{"compound": "cubic diindium trioxide", "system": "tungsten–gallium defect pair (W_{In}–Ga_{In}), charge +3, on the In site with 6 O at 2.13 to 2.23 Å, atom: W with 6 O at 1.85 to 2.11 Å, part of the defect", "method": "r²SCAN", "Bader charge of W (ground state) [e]": 3.02}
{"compound": "Ir(111) (clean surface)", "system": "W atom (bonded to 6 Cl, and to Ir of the surface) of intact adsorbed WCl6, coverage 0.98 per nm²", "method": "r2SCAN on r2SCAN+rVV10 geometries", "remark": "at best metastable, as a reacted form is lower", "Bader charge of W (ground state) [e]": 2.03, "Bader charge of W (with the core hole, counting its charge) [e]": 1.56, "adsorbate's gain of Bader electrons with the core hole (which overstates the charge transfer)": 1.16}
{"compound": "metallic silver", "space_group": "Fm-3m", "system": "tungsten diffusing by the vacancy mechanism, on Ag's site, paired with a vacancy of Ag", "method": "r²SCAN", "Bader charge of W (at the transition state) [e]": 0.56, "magnetic moment of W (at the transition state) [μB]": 2.90, "relaxation volume (at the transition state) [Å³]": -2.6, "shortest W-Ag distance (at the transition state) [Å]": 2.70}
{"compound": "Ru2Al3", "space_group": "I4/mmm", "system": "W migration by the vacancy mechanism, on Al's site, paired with a vacancy of Al", "method": "r²SCAN", "Bader charge of W (at the transition state) [e]": -0.25, "magnetic moment of W (at the transition state) [μB]": 0, "relaxation volume (at the transition state) [Å³]": -5.4, "shortest W-Ru distance (at the transition state) [Å]": 2.44, "shortest W-Al distance (at the transition state) [Å]": 2.64}
{"compound": "H/Si0.5Ge0.5(100)-(2×1) with two H per dimer, one on each atom", "system": "W atom (in F5W; bonded to 5 F, and to Si of the surface) of the adsorbed product of the step Si-H* + WF6 → Si-WF5* + HF, coverage 0.82 per nm²", "method": "r2SCAN on r2SCAN+rVV10 geometries", "remark": "one random arrangement of the alloy; the product may have lower forms; less sure, as electrons probably drifted into a level that the hole pulls down", "Bader charge of W (with the core hole, counting its charge) [e]": 2.33, "adsorbate's gain of Bader electrons with the core hole (which overstates the charge transfer)": 0.96}
{"compound": "W_Ni substitutional defect in amorphous Ni55W45", "system": "mean over sites", "method": "r²SCAN", "remark": "a learned potential made the glass", "Bader charge of W [e]": 0.28, "Bader volume of W [Å³]": 14.6, "magnetic moment of W [μB]": 0, "distance from W to its nearest atom [Å]": 2.43}
{"compound": "m-HfO2(010) between W(110) electrodes", "system": "W atom (bonded to 10 W at 2.64 to 3.15 Å and 1 Hf at 3.18 Å; 3.8 Å from the defect's centre; in the electrode's outer plane) at C on O's site (1.4 Å outside the electrode's outer plane) in a stack", "method": "r²SCAN", "remark": "one small model of the interface; atoms move off their sites", "Bader charge of W (ground state) [e]": -0.29}
{"compound": "bare W(110)", "system": "surface W atom (bonded to 10 W, and to O and Cu of the adsorbate; level with the adsorbate-free surface's top heavy atom) beside the adsorbed product of the step Cu(acac)2 → Cu(acac)* + acac*, coverage 0.88 per nm²", "method": "r2SCAN on r2SCAN+rVV10 geometries", "remark": "the product may have lower forms", "Bader charge of W (ground state) [e]": 0.23, "Bader charge of W (with the core hole, counting its charge) [e]": -0.35}
{"compound": "orthorhombic Hf0.5Zr0.5O2 sandwiched between W(001) electrodes", "system": "W atom (bonded to 1 N at 1.90 Å and 9 W at 2.66 to 3.40 Å; bonded to the added N; in the electrode's outer plane that the polarization points away from) at N on O's site (1.8 Å into the orthorhombic Hf0.5Zr0.5O2 from the electrode's outer plane that the polarization points away from) in a stack", "method": "r²SCAN", "remark": "one small model of the interface", "Bader charge of W (ground state) [e]": 0.43}
{"compound": "titanium disilicide", "space_group": "Cmcm", "system": "tungsten diffusing by the vacancy mechanism, on Ti's site, paired with a vacancy of Ti, axes a < c < b", "method": "r²SCAN", "Bader charge of W (in the lowest state) [e]": 0.29, "magnetic moment of W (in the lowest state) [μB]": 0, "relaxation volume (in the lowest state) [Å³]": -7.4, "shortest W-Si distance (in the lowest state) [Å]": 2.57}